DFT results

pseudomorphic Re on Ta(100) | RPBE (remark: the same calculation in r2SCAN+rVV10 missed its lab check on wetting) | incremental formation energy per atom of layer 1 vs. unstrained bulk metal (negative values indicate wetting): 0.15 eV | ΔE<sub>f</sub> (ML 2) per atom vs. unstrained bulk metal: 0.36 eV | ΔE<sub>f</sub> (ML 3) per atom vs. unstrained bulk metal: 0.15 eV | excess surface energy of the monolayer-covered substrate over the bare substrate, bulk-metal reference: 0.22 J/m^2 | average energy per atom to desorb the whole first monolayer as free atoms: 6.89 eV | energy per atom to bury the first monolayer beneath the top substrate layer: -0.61 eV
V grown pseudomorphically on Cu(110) | RPBE (remark: the same calculation in r2SCAN+rVV10 missed its lab check on wetting) | incremental formation energy per atom of layer 1 vs. unstrained bulk metal (negative values indicate wetting): 1.13 eV | ΔE<sub>f</sub> (ML 2) per atom vs. unstrained bulk metal: -0.03 eV | excess surface energy of the monolayer-covered substrate over the bare substrate, bulk-metal reference: 1.89 J/m^2 | average energy per atom to desorb the whole first monolayer as free atoms: 3.71 eV | energy per atom to bury the first monolayer beneath the top substrate layer: -0.48 eV
Al grown pseudomorphically on Hf(0001) | RPBE (remark: the same calculation in r2SCAN+rVV10 missed its lab check on wetting; the slab's magnetism may be an artefact) | incremental formation energy per atom of layer 1 vs. unstrained bulk metal (negative values indicate wetting): -0.48 eV | ΔE<sub>f</sub> (ML 2) per atom vs. unstrained bulk metal: 0.07 eV | ΔE<sub>f</sub> (ML 3) per atom vs. unstrained bulk metal: 0.04 eV | excess surface energy of the monolayer-covered substrate over the bare substrate, bulk-metal reference: -0.85 J/m^2 | average energy per atom to desorb the whole first monolayer as free atoms: 3.64 eV | energy per atom to bury the first monolayer beneath the top substrate layer: 0.25 eV
pseudomorphic Mg on Zr(0001) | DFT-PBEsol (remark: the same calculation in r2SCAN+rVV10 missed its lab check on wetting) | incremental formation energy per atom of layer 1 vs. unstrained bulk metal (negative values indicate wetting): -0.43 eV | ΔE<sub>f</sub> (ML 2) per atom vs. unstrained bulk metal: -0.08 eV | ΔE<sub>f</sub> (ML 3) per atom vs. unstrained bulk metal: -0.05 eV | excess surface energy of the monolayer-covered substrate over the bare substrate, bulk-metal reference: -0.78 J/m^2 | average energy per atom to desorb the whole first monolayer as free atoms: 2.14 eV | energy per atom to bury the first monolayer beneath the top substrate layer: 0.76 eV